Simulation summary

Crystal; Space group; Method; Heat of formation [eV per atom]
cesium tantalum nitride (CsTaN2); No. 122; r2SCANh; -1.1
rubidium indium iodide (Rb5In4I9); No. 139; r2SCAN; -1.2
magnesium cobalt nickel silicide (Mg4CoNi3Si4); No. 6; r2SCAN; -0.4
gold niobium sulfide (AuNbS2); No. 187; r2SCAN; -1.0
1T-Li2MnO2; -; PBE; -1.6
potassium calcium manganese oxide (KCaMn2O5); No. 123; r2SCAN; -2.3
bismuth niobate; No. 36; r2SCAN; -2.3
Co2ZrGa Heusler alloy; -; r2SCAN; -0.4
Bi3IrI2; C2/m; r2SCAN+rVV10; -0.2
MnCuAs; P4/nmm; r2SCAN; -0.2
MgNiO2; P4/mmm; HSE06; -2.2
CdFeS2; I-42d; r2SCAN; -0.6
double perovskite La2CuRhO6; -; r2SCAN; -2.3
Cu4Au2O7; C2; r2SCAN; -0.5
magnesium sulfide (Mg2S5); No. 7; r2SCAN; -0.8
(PH2Cl)(PCl3)(POCl3)·H2O; P1; r2SCAN+rVV10; -0.9